{"compound": "rhombohedral La2CuRhO6", "space_group": "R-3, #148", "system": "transition: Curie", "method": "r2SCAN linear response, Monte Carlo", "linear-response Curie temperature TC [K]": 353}
{"compound": "Heusler Co2MnSb", "system": "transition: Curie", "method": "r2SCAN linear response, Monte Carlo", "linear-response Curie temperature TC [K]": 1304}